Calculated properties

KPbCeBr6 (P-31c) by HSE06 -> calculated smallest direct gap 4.83 eV
Rb$_{2}$VIBr$_{5}$ (Imm2) by HSE06 -> calculated smallest direct gap 1.25 eV
Rb2KCoF6 (C2/m) by HSE06 -> calculated smallest direct gap 4.20 eV
Fr$_{2}$CaI$_{2}$Cl$_{2}$ (I4/mmm) by HSE06 -> calculated smallest direct gap 5.20 eV, calculated energy gap including spin-orbit interaction 4.81 eV, calculated direct band gap with SOC 4.81 eV
pyrochlore Tm$_{2}$V$_{2}$O$_{7}$ by HSE06 (remark: 4f levels left out) -> calculated smallest direct gap 2.46 eV
Fr3NaCl4 (Amm2) by HSE06 -> calculated smallest direct gap 5.62 eV, calculated energy gap including spin-orbit interaction 5.49 eV, calculated direct band gap with SOC 5.49 eV
Cs2SrNb2O7 (C2/m) by r2SCAN -> calculated smallest direct gap 2.75 eV
KInTe$_{2}$ (I4/mcm) by HSE06 -> calculated smallest direct gap 1.99 eV, calculated energy gap including spin-orbit interaction 1.57 eV, calculated direct band gap with SOC 1.97 eV
BaFe2(P2O7)F2 (Pmmn) by HSE06 -> calculated smallest direct gap 4.14 eV
SrCa$_{3}$Se$_{4}$ (Cmmm) by HSE06 -> calculated smallest direct gap 2.97 eV, calculated energy gap including spin-orbit interaction 2.83 eV, calculated direct band gap with SOC 2.83 eV
Cs$_{3}$Ce$_{2}$NpTe$_{6}$ (C2/m) by HSE06 -> calculated smallest direct gap 2.18 eV
Tl2AgPu3O12 (C2/m) by HSE06 -> calculated smallest direct gap 1.94 eV